ClSbSe₂Sn (C2/m, #12) by the study of doping limits (r2SCAN+rVV10, against HSE06's band edges) => p-type Fermi-level pinning energy above the valence-band maximum 0.12 eV
Ba2ZnO3 (C2/c) by the study of doping limits (r2SCAN, against HSE06's band edges) => p-type Fermi-level pinning energy above the valence-band maximum 0.46 eV
rhombohedral NaNbO₃ (R3c, #161) by the study of doping limits (r2SCAN, against HSE06's band edges) => p-type Fermi-level pinning energy above the valence-band maximum 1.63 eV, E_CBM − E_pin for n-type doping -0.14 eV
Cd2GeSe4 (I-4) by the study of doping limits (r2SCAN+rVV10, against HSE06's band edges) => p-type Fermi-level pinning energy above the valence-band maximum 0.36 eV, E_CBM − E_pin for n-type doping -0.05 eV, lower of the n-type and p-type doping limits -0.05 eV
ordered Mg₀.₅Zn₀.₅GeP₂ (I4̄, #82) by the study of doping limits (r2SCAN, against HSE06's band edges) => p-type Fermi-level pinning energy above the valence-band maximum 0.49 eV, E_CBM − E_pin for n-type doping 0.341 eV
scheelite O₄SrW by the study of doping limits (r2SCAN+rVV10, against HSE06's band edges) => p-type Fermi-level pinning energy above the valence-band maximum 0.98 eV
SiSe (Pmma) by the study of doping limits (r2SCAN+rVV10, against HSE06's band edges) => p-type Fermi-level pinning energy above the valence-band maximum -1.57 eV
NaPr2NbO6 (P21/c) by the study of doping limits (r2SCAN, against HSE06's band edges) => p-type Fermi-level pinning energy above the valence-band maximum 1.72 eV, E_CBM − E_pin for n-type doping 0.73 eV
zinc-blende CdSe by the study of doping limits (r2SCAN+rVV10, against HSE06's band edges) => p-type Fermi-level pinning energy above the valence-band maximum -0.19 eV, E_CBM − E_pin for n-type doping -0.88 eV, lower of the n-type and p-type doping limits -0.88 eV
SbAsSe3 (P21/c) by the study of doping limits (r2SCAN+rVV10, against HSE06's band edges) => p-type Fermi-level pinning energy above the valence-band maximum 0.07 eV, E_CBM − E_pin for n-type doping 0.33 eV, lower of the n-type and p-type doping limits 0.07 eV